Calculated properties

Formula & Symmetry & System & Method & Result \\
\hline
In2Sc4N3Sb3 & P3m1 & on the lattice of In2Al4N3Sb3 & r²SCAN+rVV10 & average nearest-neighbour interatomic distance 2.295 Å; mean first-shell distance ⟨R⟩ for the Sc site 2.615 Å \\
Sc2GaAlO6 & Cm & +1.5% uniaxial strain along [100], other dimensions held & DFT-PBEsol & average nearest-neighbour interatomic distance 1.930 Å; shortest Al–neighbor distance in the first coordination shell 1.918 Å; longest Al bond length in the first coordination shell 2.020 Å \\
Au2ZnSnTe4 & I-42m & +1.12% shear strain between [110] and [001] & DFT-PBEsol & average nearest-neighbour interatomic distance 2.686 Å; shortest Te–neighbor distance in the first coordination shell 2.650 Å; longest Te bond length in the first coordination shell 2.846 Å \\
HfN & Fm-3m & on the lattice of InN & DFT-PBEsol & average nearest-neighbour interatomic distance 2.325 Å; avg. NN distance at the Hf site (6 neighbors) 2.325 Å \\
HfS2 & - & two-dimensional crystal, +0.75% biaxial strain in its plane & DFT-PBEsol & average nearest-neighbour interatomic distance 2.539 Å; out-of-plane distance between the outermost atoms 2.876 Å; shortest Hf–neighbor distance in the first coordination shell 2.539 Å; longest Hf bond length in the first coordination shell 2.539 Å \\
GaTe & - & two-dimensional crystal, +2% biaxial strain in its plane & DFT-r2SCAN & average nearest-neighbour interatomic distance 2.568 Å; out-of-plane distance between the outermost atoms 4.880 Å; shortest Ga–neighbor distance in the first coordination shell 2.438 Å; longest Ga bond length in the first coordination shell 2.699 Å \\
perovskite KTaO3 & - & -4.5% uniaxial strain along [111], other dimensions held & DFT-PBE & average nearest-neighbour interatomic distance 2.140 Å; shortest O–neighbor distance in the first coordination shell 1.984 Å; longest O bond length in the first coordination shell 1.984 Å \\
Co6Cu & R-3m & +2% biaxial strain in the (0001) plane, other dimensions held & DFT-PBEsol & average nearest-neighbour interatomic distance 2.445 Å; shortest Co–neighbor distance in the first coordination shell 2.428 Å; longest Co bond length in the first coordination shell 2.550 Å \\
WS2 & - & two-dimensional crystal & DFT-PBE & average nearest-neighbour interatomic distance 2.428 Å; out-of-plane distance between the outermost atoms 3.486 Å; a 3.200 Å; cell parameter along the b axis 5.726 Å; avg. NN distance at the W site (8 neighbors) 2.535 Å \\
CrSiTe3 & - & two-dimensional crystal, +2% biaxial strain in its plane & DFT-PBE & average nearest-neighbour interatomic distance 2.557 Å; out-of-plane distance between the outermost atoms 3.384 Å; shortest Cr–neighbor distance in the first coordination shell 2.803 Å; longest Cr bond length in the first coordination shell 2.803 Å \\
Cr2F3Cl3 & - & two-dimensional crystal, +2.4% uniaxial strain in its plane, at right angles to a shortest lattice vector, other dimensions held & DFT-PBEsol & average nearest-neighbour interatomic distance 2.094 Å; out-of-plane distance between the outermost atoms 2.328 Å; shortest Cr–neighbor distance in the first coordination shell 1.964 Å; longest Cr bond length in the first coordination shell 1.971 Å \\
Pb3W2O9 & R-3c & on the lattice of Ba3W2O9 & DFT (LDA) & average nearest-neighbour interatomic distance 2.028 Å; avg. NN distance at the Pb site (12 neighbors) 2.884 Å \\
LuInGa2O6 & R3 & on the lattice of ScInGa2O6 & DFT-PBE & average nearest-neighbour interatomic distance 2.030 Å; avg. NN distance at the Lu site (6 neighbors) 2.192 Å \\
RuCoIr2Si8 & P2/m & +3% uniaxial strain along [010], other dimensions held & DFT-PBE & average nearest-neighbour interatomic distance 2.394 Å; shortest Ru–neighbor distance in the first coordination shell 2.438 Å; longest Ru bond length in the first coordination shell 2.515 Å \\
CrCoAs & P4/nmm & +4.5% biaxial strain in the (001) plane, other dimensions held & DFT (LDA) & average nearest-neighbour interatomic distance 2.383 Å; shortest As–neighbor distance in the first coordination shell 2.369 Å; longest As bond length in the first coordination shell 2.633 Å \\
wurtzite GaN & - & -1.5% uniaxial strain along [0001], other dimensions held & DFT-PBEsol & average nearest-neighbour interatomic distance 1.937 Å; shortest Ga–neighbor distance in the first coordination shell 1.937 Å; longest Ga bond length in the first coordination shell 1.938 Å \\
ordered ZnS0.6Se0.4 & R3m & +4.5% shear strain between [0001] and [1-100] & DFT-PBEsol & average nearest-neighbour interatomic distance 2.342 Å; shortest Se–neighbor distance in the first coordination shell 2.396 Å; longest Se bond length in the first coordination shell 2.442 Å \\
Ni3Ag3Sn2 & Pm & +3% biaxial strain in the (001) plane, other dimensions held & DFT-PBEsol & average nearest-neighbour interatomic distance 2.633 Å; shortest Ag–neighbor distance in the first coordination shell 2.615 Å; longest Ag bond length in the first coordination shell 3.332 Å \\
HfMo3N4 & P-3m1 & +6.75% shear strain between [1-100] and [0001] & DFT-PBEsol & average nearest-neighbour interatomic distance 2.124 Å; shortest N–neighbor distance in the first coordination shell 2.099 Å; longest N bond length in the first coordination shell 2.283 Å \\
NaLaTi2O6 & I-42m & +2.4% biaxial strain in the (100) plane, other dimensions held & DFT-PBE & average nearest-neighbour interatomic distance 2.108 Å; shortest Ti–neighbor distance in the first coordination shell 1.984 Å; longest Ti bond length in the first coordination shell 2.025 Å \\
TaRh3 & Pm-3m & on the lattice of TaCo3 & DFT-PBE & average nearest-neighbour interatomic distance 2.568 Å; avg. NN distance at the Rh site (12 neighbors) 2.568 Å \\
AgCu7O4 & R-3m & -4.5% uniaxial strain along [1-100], other dimensions held & DFT-PBE & average nearest-neighbour interatomic distance 1.862 Å; shortest O–neighbor distance in the first coordination shell 1.809 Å; longest O bond length in the first coordination shell 1.878 Å \\
ordered AlP0.5Sb0.5 & P-4m2 & +2.4% shear strain between [110] and [001] & DFT-PBEsol & average nearest-neighbour interatomic distance 2.466 Å; shortest P–neighbor distance in the first coordination shell 2.418 Å; longest P bond length in the first coordination shell 2.432 Å \\
ordered ZrSe1.25S0.75 & Cm & on the lattice of Mo4Se5S3 & r²SCAN+D3(BJ) & average nearest-neighbour interatomic distance 2.489 Å; avg. NN distance at the Zr site (6 neighbors) 2.573 Å \\
VSSe & P-6m2 & on the lattice of NbSSe & PBE+D3(BJ) & average nearest-neighbour interatomic distance 2.454 Å; avg. NN distance at the V site (6 neighbors) 2.454 Å \\
InSc2N3 & P-3m1 & on the lattice of YSc2N3 & DFT-PBEsol & average nearest-neighbour interatomic distance 2.284 Å; avg. NN distance at the In site (6 neighbors) 2.347 Å \\
Cd3Al & P-6m2 & on the lattice of In3Al & DFT-PBE & average nearest-neighbour interatomic distance 3.212 Å; avg. NN distance at the Cd site (12 neighbors) 3.282 Å \\
MgZnSc4Se8 & F-43m & -3% biaxial strain in the (001) plane, other dimensions held & DFT-PBEsol & average nearest-neighbour interatomic distance 2.489 Å; shortest Zn–neighbor distance in the first coordination shell 2.405 Å; longest Zn bond length in the first coordination shell 2.405 Å \\
YTaP2Cl2 & P-6m2 & on the lattice of ScTaP2Cl2 & r²SCAN+D3(BJ) & average nearest-neighbour interatomic distance 2.661 Å; avg. NN distance at the Y site (6 neighbors) 2.798 Å \\
Mo4S7Se & Cm & +1.6% biaxial strain in the (100) plane, other dimensions held & r²SCAN+D3(BJ) & average nearest-neighbour interatomic distance 2.422 Å; shortest Se–neighbor distance in the first coordination shell 2.527 Å; longest Se bond length in the first coordination shell 2.532 Å \\
VCoSi & Amm2 & +3% biaxial strain in the (001) plane, other dimensions held & DFT-PBEsol & average nearest-neighbour interatomic distance 2.415 Å; shortest Co–neighbor distance in the first coordination shell 2.261 Å; longest Co bond length in the first coordination shell 2.734 Å \\
rocksalt NbN & - & on the lattice of HfN & DFT-PBEsol & average nearest-neighbour interatomic distance 2.245 Å; avg. NN distance at the Nb site (6 neighbors) 2.245 Å \\